Calculated properties

Task: estimate the PBEsol result for Lu₂IrCoC₂ [Pmmm, No. 47].
Answer: density of states within about 0.2 eV of the Fermi level 0.493 states/eV per atom

Q: What does LDA give for MnAu₄ [I4/m, No. 87] (remark: doubtful: it relaxed to a cell whose proportions differ from the given one's by over 8%)?
A: The volume is 16.1 Å³/atom.